DFT results

Crystal  Space group  System  Method  Remark  Result
Li₂ScAg₂  C2/m, No. 12  neutral Sc-site vacancy, 30-atom supercell, referenced to the pure elements  PBEsol  -  formation enthalpy 0.96 eV
FeCoB  Fmmm  (110) surface, 5.4 Å film  PBE  -  average nearest-neighbor distance 2.043 Å; slab thickness d between the centres of the outermost atoms 4.702 Å; minimum interatomic distance 1.964 Å
InGa₅P₃Sb₃  Cm, No. 8  -  SevenNet-l3i5 (machine-learned potential)  -  ΔEf -0.23 eV per atom
Sc₂In  P6₃/mmc, No. 194  (101̄0) slab, 13.0 Å thick  PBEsol  -  average nearest-neighbor distance 2.929 Å; slab thickness d between the centres of the outermost atoms 11.51 Å; minimum interatomic distance 2.817 Å
Ta₃Mo  Fm3̄m, No. 225  -  PET-OMAD-S (machine-learned potential)  -  volume per atom 16.9 Å³/atom
BiSbTe₃  P2₁/m, No. 11  free-standing 2D crystal, 2-layer stack  PBE+D3(BJ)  -  ionization potential 4.79 eV
Ti₃CrN₄  C2/m, No. 12  (010) slab, 7.4 Å thick  r2SCAN  -  N(E) within ~0.2 eV of EF 0.331 states/eV per atom; spin polarization ratio near the Fermi energy -12.72 %; maximum local spin moment 2.129 Bohr magnetons
hexagonal iron germanide  P6/mmm, No. 191  (101̄0) slab, 10.0 Å thick  PBE  -  average nearest-neighbor distance 2.438 Å; slab thickness d between the centres of the outermost atoms 8.697 Å; minimum interatomic distance 2.380 Å
fcc ruthenium  -  (001) slab, 21.0 Å thick  LDA  doubtful: it includes the strain energy of another functional's geometry  E_surf 3.52 J m⁻²
ordered PbTe₀.₅S₀.₅  R3̄m, No. 166  (112̄0) slab, 8.7 Å thick  optB88-vdW  -  electron affinity 3.57 eV
In3P2Sb  P3m1  (11-20) surface, 8.7 Å film  HSE06  -  electron affinity 3.77 eV
PtPdSi  F4̄3m, No. 216  neutral interstitial Si, 24-atom supercell, referenced to the pure elements  PW91  doubtful: it includes the strain energy of another functional's geometry  formation enthalpy 1.77 eV
IrCu2Al3  Cmmm  (100) surface, 4.2 Å film  PBEsol  -  E_surf 1.47 J m⁻²
Mo₂Co₂NiSi₄  P3m1, No. 156  -  PBEsol  -  lowest optical phonon frequency at Γ (imaginary shown as negative) 80.67 cm^-1
WMoSe₂Te₂  P3m1, No. 156  -  HSE06  -  computed largest energy gap near the Fermi level 0.978 eV; computed HOMO-LUMO gap 0.978 eV
zirconium nitride  P6₃/mmc, No. 194  (101̄0) slab, 11.0 Å thick  r2SCAN  doubtful: it includes the strain energy of another functional's geometry  E_surf 1.68 J m⁻²